Calculated properties

La<sub>6</sub>CO<sub>2</sub>N<sub>2</sub> (space group C2/m, monoclinic) by r2SCAN => nearest neighbours (La–N) 2.49 Å, nearest neighbours (La–C) 2.53 Å, nearest neighbours (La–O) 2.63 Å
SnICl (space group Pnma, orthorhombic) by r2SCAN+rVV10 => nearest neighbours (Sn–Cl) 2.62 Å, nearest neighbours (Sn–I) 3.07 Å
intermetallic Ca<sub>8</sub>RhAg<sub>2</sub> (space group C2/m, monoclinic) by r2SCAN => nearest neighbours (Ca–Rh) 2.75 Å, nearest neighbours (Ca–Ag) 3.05 Å
Ca2Ir2Si (space group C2/c) by r2SCAN => nearest neighbours (Ir–Si) 2.39 Å, nearest neighbours (Ca–Ir) 2.99 Å